First-principles data

Pr in P63/mmc, (0001) surface, 5.6 Å film; PBEsol; net magnetization: 2.56 Bohr magnetons per atom
HfNb2VO8 in Pmmm; PBEsol; net magnetization: 0.20 Bohr magnetons per atom
L10 MnGa in P4/mmm, (110) surface, 11.3 Å film; PBEsol; net magnetization: 1.29 Bohr magnetons per atom
Bi₂MnTe₄ in R3̄m, two-dimensional structure, 2-layer; r2SCAN+rVV10; net magnetization: 0.71 Bohr magnetons per atom
Sr3Fe2O5 in Immm, (010) surface, 7.6 Å film; PBEsol; net magnetization: 0.60 Bohr magnetons per atom
Fe2Co5, (100) film, about 8 Å thick ({310} on the underlying cubic axes), with Mn for the outermost Fe; r2SCAN; net magnetization: 2.32 Bohr magnetons per atom
VO₂(B), (100) facet, 11.5 Å thick film; PBE; net magnetization: 0.33 Bohr magnetons per atom
NbTa₂TiO₈ in Imm2, (010) facet, 6.9 Å thick film; PBEsol (remark: doubtful); net magnetization: 0.09 Bohr magnetons per atom
PtCo, (112̄0)-cut slab, ~8 Å slab cut parallel to the {110} planes of the cubic parent structure; LDA; net magnetization: 1.12 Bohr magnetons per atom
beta-Co, (111) facet, 4.0 Å thick film; PBE; net magnetization: 1.72 Bohr magnetons per atom
VLi₂O₃ in Cc, (010) facet, 4.2 Å thick film; r2SCAN; net magnetization: 0.17 Bohr magnetons per atom
ZrCoNiSi2 in I-4m2; LDA; net magnetization: 0.09 Bohr magnetons per atom